Calculated properties

Within the study of adsorption in HSE06+D4 (starting from r2SCAN's structures), the (100) Mn$_{2}$Cr(BO$_{3}$)$_{3}$ surface in C2/c, no. 15 (slab: large) is found to have a HSE06-D4 adsorption energy of OH of 1.40 eV. Within r2SCAN meta-GGA, LaYB$_{2}$O$_{6}$ in P$\bar{1}$, no. 2 is found to have a magnetization M of 0.00 Bohr magnetons per atom. Within r2SCAN+rVV10, La$_{3}$AlSb$_{5}$ in P6$_{3}$/mcm, no. 193 is found to have a theoretical density of 6.93 g/cm3, an E$_{compound}$ − E$_{competing}$ phases of 111 meV/atom, an E$_{coh}$ of 4.33 eV per atom and a DOS(E$_{F}$) of 0.36 per eV per atom. Within HSE06 hybrid DFT, AlSbO$_{4}$ (aluminium antimonate) in I4$_{1}$md, no. 109 is found to have a calculated VBM–CBM gap of 3.57 eV.